First-principles data

Formula, Space group, Case, Functional, Remark, Result
P1 Rb1 S3(110), "Immm, orthorhombic", 10.7 Å film, r2SCAN+D3(BJ), -, ionization energy 5.36 eV
Se1 Te4 Zn5(100), "I-4m2, tetragonal", 4.2 Å film, DFT-PBEsol, -, EA 3.40 eV
Ca2MgCu3Sn4, C222, -, DFT-HSE06, -, electronic DOS in a window of about ±0.4 eV centered on the Fermi energy 0.317 states/eV per atom
Au3 V1, "I4/mmm, tetragonal", -, DFT (LDA), -, electronic DOS in a window of about ±0.4 eV centered on the Fermi energy 0.899 states/eV per atom; maximum local spin moment 2.018 Bohr magnetons
C1 Ge1 Si8, "Cm, monoclinic", "Sn_Ge center, 1 in 4", DFT-PBEsol, -, theoretical energy gap between occupied and unoccupied states 0.000 eV
Cl6 Cs1 Hg1 Tl1(11-20), "P312, trigonal", 3.4 Å film, rev-vdW-DF2, -, EA 4.43 eV
SrMg2Ag, Cmcm, -, DFT-HSE06, doubtful: it includes the strain energy of another functional's geometry, formation energy from the elements -0.20 eV/atom
Cu4AuSn, C2, -, DFT-PBEsol, -, atomic volume 14.0 Å3/atom
Ca2NH (calcium nitride hydride), "Fd-3m, cubic", "(110) surface, 8.8 Å film", HSE12s, -, ionization energy 2.71 eV
O7 Sb2 Si2, "C2/m, monoclinic", -, evGW@r2SCAN, -, theoretical electronic band gap 4.35 eV
Hf3Zr2S2Se8, -, sheet, DFT-r2SCAN, -, lattice parameter a 3.764 Å; b-axis length 32.56 Å; distance between the outermost atomic planes 3.307 Å
Ti2Sn2SSe7, Cm, -, rVV10, -, electronic DOS in a window of about ±0.4 eV centered on the Fermi energy 0.403 states/eV per atom